Calculated properties

crystal & space group & system & method & remark & defect formation energy [eV] \\
\hline
Sr2Au2Ge3 & P21/m & neutral Ge vacancy (3-fold site), 28-atom cell, from the pure elements & hybrid DFT (HSE06) & doubtful: it includes the strain energy of another functional's geometry & 1.0 \\